Calculations on a (010)-oriented surface of double perovskite ReFeCa2O6 (film 5.5 angstroms in thickness) with HSE06 hybrid DFT (remark: doubtful: differences from other cells or methods may come from unequal k-meshes, smearings or other settings) yield a largest spin moment on one atom of 3.302 μB.
With r2SCAN meta-GGA, we obtain for MnS2O6F2 (manganese(II) fluorosulfate) [P-3] a largest spin moment on one atom of 4.439 μB.
With r2SCAN meta-GGA, we obtain for a film, in (010) orientation, of NiSrF4 (roughly 7 angstroms thick, using the ordered phase's crystallographic axes, outermost fluorine atoms replaced by bromine) a largest spin moment on one atom of 1.707 μB.
Calculations on CuGdO3 [Pnma] with HSE06 hybrid DFT yield a largest spin moment on one atom of 6.942 μB.
Calculations on a (100)-oriented surface of CoLuH3 [Cmcm] (film 3.5 angstroms in thickness) with DFT (PBEsol) yield a largest spin moment on one atom of 0.763 μB.
Calculations on monoclinic Gd2O3 [C2/m] with r2SCAN meta-GGA yield a largest spin moment on one atom of 6.754 μB.
Calculations on Rh substituting for Ti in tetragonal STO [I4/mcm] (substituted fraction x = 1/8) with r2SCAN meta-GGA yield a largest spin moment on one atom of 0.608 μB.
With r2SCAN meta-GGA, we obtain for Ga2Mn2Cu2Se5S [P1] (remark: not the ground state) a largest spin moment on one atom of 4.329 μB.